{"compound": "low-density amorphous InGaZnO4 (5.53 g/cm³)", "system": "O atom (neighbours Ga at 1.85 Å (which has 4 O), Ga at 1.90 Å (4 O), In at 2.16 Å (6 O)), sample 2, generated by quenching, no defect introduced, smeared by 1 eV, energy axis anchored to the peak position measured for ZnO", "method": "LAK with a full core hole on r²SCAN geometries", "remark": "such values missed their lab check; a learned potential made the glass", "onset energy of the oxygen K-edge NEXAFS spectrum at the 0.25 Mb level [eV]": 532.59, "O K-edge absorption centroid position in the 528–548 eV window [eV]": 538.51, "O K-edge XAS peak position (1st of 2 peaks) [eV]": 534.8, "E_peak (O K-edge XAS, 2nd of 2 peaks) [eV]": 544.9}